With HSE06 hybrid DFT, we obtain for Mg2Pt3O8 (space group P63mc) a calculated minimum direct band gap of 2.99 eV, a calculated Eg (with SOC) of 3.05 eV, a crystal density of 8.60 g/cm3 and a ΔE vs. competing phases of 16 meV atom⁻¹.
With HSE06 hybrid DFT, we obtain for HfTaSbTeO10 (space group Imm2) (no spin) a calculated minimum direct band gap of 2.37 eV and a crystal density of 6.72 g/cm3.
Calculations on SrPbTiSnS6 (space group P2_1/m) with HSE06 hybrid DFT yield a calculated minimum direct band gap of 1.33 eV.
Calculations on Tl2BaSnTe4 (space group P-42_1c) with HSE06 hybrid DFT yield a calculated minimum direct band gap of 1.10 eV and a calculated Eg (with SOC) of 0.65 eV.
Calculations on GdRu2Sb (space group Fm-3m) with HSE06 hybrid DFT yield a calculated minimum direct band gap of 0.27 eV.
Calculations on Mg5Ag2Sb4 (space group I-4) with r2SCAN meta-GGA yield a calculated minimum direct band gap of 1.03 eV.
Calculations on CuGe2O5 (space group Pnma) with HSE06 hybrid DFT yield a calculated minimum direct band gap of 4.35 eV and a crystal density of 4.44 g/cm3.
With HSE06 hybrid DFT, we obtain for GeSbTe3 (space group R-3) a calculated minimum direct band gap of 0.92 eV, a crystal density of 5.48 g/cm3 and a ΔE vs. competing phases of -14 meV atom⁻¹.
Calculations on ordered CdSe1.5S0.5 (space group Pm) with HSE06 hybrid DFT yield a calculated minimum direct band gap of 1.46 eV.
Calculations on Ga6O (space group R-3m) (no spin) with HSE06 hybrid DFT yield a calculated minimum direct band gap of 0.14 eV and a crystal density of 4.97 g/cm3.
With HSE06 hybrid DFT, we obtain for AgCuO3 (space group Cc) a calculated minimum direct band gap of 1.88 eV, a crystal density of 6.40 g/cm3 and a ΔE vs. competing phases of 322 meV atom⁻¹.
With HSE06 hybrid DFT, we obtain for Ta2VO6 (space group P42/mnm) a calculated minimum direct band gap of 1.63 eV, a calculated Eg (with SOC) of 1.62 eV, a crystal density of 8.11 g/cm3 and a ΔE vs. competing phases of -45 meV atom⁻¹.